1. tetragonal Al4SnSb2Te (space group I-42m, no. 121): Boltzmann equation in r²SCAN+rVV10 wave-like tunneling fraction of the lattice thermal conductivity at 300 K from the Boltzmann transport equation with r2SCAN 0.52 %, κL anisotropy (max/min) at 300 K from the r²SCAN phonon BTE 1.14, worst-direction phonon thermal conductivity kph at 300 K (Boltzmann transport, r2SCAN) 24.74 W/(m K), mean relative phonon linewidth at 300 K (dispersion-corrected r2SCAN) 0.4 %, average lattice thermal conductivity at 300 K from the Boltzmann transport equation with r2SCAN 27.04 W/(m K)
2. hexagonal potassium nickel arsenide (K2Ni12As7) (space group P-6, no. 174): r²SCAN magnetization M 0.0 Bohr magnetons per atom
3. monoclinic Cu2VO3(AsO4) (space group Cc, no. 9): r²SCAN+U bulk modulus B 83 GPa
4. hexagonal ordered W0.875Mo0.125Se2 (space group P-6m2, no. 187): HSE06, with r²SCAN's spin-orbit correction computed bandgap of the photodiode absorber 1.41 eV
5. Pb2Te3 (space group C2/c), temperature: 600, carriers: holes, doping: 19: phonons at Γ and the response to a field (r²SCAN+rVV10) static dielectric constant used in AMSET 75.1, effective polar optical phonon energy ħω_po 12 meV
6. orthorhombic gadolinium platinum telluride (Gd7Pt2Te2) (space group Imm2, no. 44): r²SCAN bulk modulus B 63 GPa
7. monoclinic RaGe7N10 (space group Pc, no. 7): r²SCAN static dielectric constant ε0 14
8. orthorhombic calcium tin fluoride (Ca3SnF2) (space group Pnma, no. 62), temperature: 300: r²SCAN c-axis phonon thermal conductivity κph at T = 300 K (Boltzmann transport equation, r²SCAN meta-GGA) 3.16 W/(m K)
9. rhombohedral magnesium tin arsenide (MgSn2As2) (space group R-3m, no. 166): r²SCAN+rVV10 transport spin polarization (negative if minority spins dominate) 0.00 %, rms Fermi velocity 7.70 10⁵ m/s, smallest unscreened plasma frequency for any polarisation direction 3.34 eV, ρλ product 28.2 10⁻¹⁶ Ω m², minimum ρλ over the transport axes 25.7 10⁻¹⁶ Ω m², ρλ figure of merit along the least favorable axis 34.7 10⁻¹⁶ Ω m²
10. rhombohedral potassium praseodymium telluride (KPrTe2) (space group R-3m, no. 166): HSE (remark: 4f levels left out) computed bandgap energy 1.9 eV
11. monoclinic strontium gallium phosphide (Sr3Ga2P4) (space group C2/c, no. 15), temperature: 600, bands: hse06, carriers: electrons, doping: 19: AMSET without the carriers' screening of phonons (r²SCAN's bands fitted to HSE06's, with spin-orbit coupling) AMSET-calculated electron mobility μe at 600 K 11 cm2/V·s, electron drift mobility along the second-best axis at T = 600 K from AMSET 8 cm2/V·s, ratio of POP to total scattering rate for electrons in the pristine crystal at T = 600 K 98 %, Fröhlich scattering rate for electrons in the pristine material at 600 K 201.1 per ps, electron mobility at n = 10¹⁹ cm⁻³ and 600 K (AMSET) 10 cm2/V·s, electrical conductivity σ calculated with AMSET for 10¹⁹ cm⁻³ electron doping at 600 K 16 S/cm
12. BaGaBi2 (space group I4/mmm): r²SCAN+rVV10 bulk modulus B 32 GPa
13. cubic Ti-Nb-Pd compound Ti2NbPd (space group Fm-3m, no. 225): r²SCAN rms Fermi velocity 3.37 10⁵ m/s, a-axis plasma frequency 4.41 eV, ωp,b 4.41 eV, plasma frequency ωp along c 4.41 eV
14. orthorhombic Na2UTeO7 (space group Ama2, no. 40): strained cells' stresses (r²SCAN) longitudinal modulus M passed to AMSET 150 GPa
15. tetragonal cadmium beryllium telluride (CdBeTe2) (space group I-42d, no. 122): r²SCAN D_calc 5.55 g/cc, energy relative to competing phases 23 meV per atom, cohesive energy (E_coh) 2.85 eV atom⁻¹
16. monoclinic scandium selenide (Sc5Se2) (space group C2/c, no. 15): r²SCAN D_calc 4.12 g/cc, energy relative to competing phases 78 meV per atom, cohesive energy (E_coh) 4.56 eV atom⁻¹, density of states at the Fermi level 0.94 per eV per atom
17. cubic Ti-Ni compound TiNi2 (space group Fd-3m, no. 227): r²SCAN D_calc 7.47 g/cc, energy relative to competing phases 100 meV per atom, cohesive energy (E_coh) 5.01 eV atom⁻¹, density of states at the Fermi level 1.01 per eV per atom
18. Rb2NiO2 (space group I4/mmm): Boltzmann equation in r²SCAN+U mode-averaged phonon linewidth normalized by frequency at 300 K in r2SCAN with a Hubbard U correction 8.5 %
19. orthorhombic calcium gallium germanide (Ca2Ga3Ge) (space group Pmm2, no. 25), (001) slab: r²SCAN surface formation energy 0.9 J m-2
20. triclinic scandium vanadium oxide (Sc7V9O24) (space group P1, no. 1): r²SCAN+U with independent particles and r²SCAN+U's gap, where absorption reaches 1 per μm (remark: by direct transitions alone, 0.17 eV above the indirect gap) photon energy at α = 1 × 10⁴ cm⁻¹ 1.21 eV
21. orthorhombic Li-Sr-Cu compound LiSrCu (space group Pnma, no. 62), (102) slab: r²SCAN vacuum work function 2.7 eV
22. tetragonal hafnium titanium oxide (Hf2TiO6) (space group P42/mnm, no. 136): HSE computed direct gap Eg^dir 4.38 eV
23. BaSrMo2O6 (space group Fm-3m), (211) surface: r²SCAN vacuum work function 3.5 eV
24. cubic calcium bismuth iodide (Ca3BiI3) (space group Pm-3m, no. 221): HSE computed direct gap Eg^dir 2.05 eV, D_calc 4.45 g/cc, energy relative to competing phases 13 meV per atom
25. Cu2SiSe2S (space group Cmc21), (310) surface: r²SCAN surface formation energy 0.3 J m-2
26. gamma-Ca2GeO4: r²SCAN lattice thermal conductivity κa at 300 K from r2SCAN BTE calculations 5.13 W/(m K), lattice contribution to the thermal conductivity along b at 300 K (Boltzmann transport, r2SCAN meta-GGA) 7.95 W/(m K), c-axis phonon thermal conductivity κph at T = 300 K (Boltzmann transport equation, r²SCAN meta-GGA) 8.07 W/(m K), mean free path above which phonons carry half of the heat at 300 K (Boltzmann transport, r²SCAN) 48.3 nm, isotropic average of the lattice thermal conductivity tensor at 300 K without isotopic disorder (phonon Boltzmann equation, r2SCAN meta-GGA) 7.18 W/(m K), four-phonon (4ph) share of scattering among the phonons responsible for heat transport at 300 K from the Peierls–Boltzmann equation in r2SCAN 3.2 % [expt.: Ca2GeO4 (cunyite, Pnma): thermal conductivity 0.03 W/(cm K) (298 K, Cr4+-doped laser crystal)]
27. Al6C3N2 (space group R-3m): r²SCAN mean free path above which phonons carry half of the heat at 300 K (Boltzmann transport, r²SCAN) 47.5 nm, four-phonon (4ph) share of scattering among the phonons responsible for heat transport at 300 K from the Peierls–Boltzmann equation in r2SCAN 3.3 %, increase in κL from natural abundance to isotopically pure at 300 K in r2SCAN 0.11 %
28. tetragonal La-Zn-Al compound LaZn9Al2 (space group I41/amd, no. 141), gap: HSE06, wavelength: 365, period: 100, width: 30, height: 150: Meep, on r²SCAN WGP ER (λ = 365 nm) 32.4 dB, 365 nm transmittance as a wire-grid polarizer 74 %
29. orthorhombic TlAsO2 (space group Pca21, no. 29): r²SCAN r2SCAN high-frequency relative permittivity 4.85
30. tetragonal samarium nickel arsenide (SmNi4As2) (space group P42/mnm, no. 136): r²SCAN bulk modulus B 156 GPa
31. orthorhombic Y-Pt-Ga compound Y2Pt3Ga5 (space group Cmc21, no. 36): r²SCAN bulk modulus B 124 GPa
32. inverse spinel Zn2SnO4 (space group Imma): r²SCAN+rVV10 D_calc 6.45 g/cc, energy relative to competing phases 13 meV per atom, cohesive energy (E_coh) 4.35 eV atom⁻¹ [expt.: Zn2SnO4 (spinel, Fd-3m): density 6.393 g/cm³ (X-ray density)]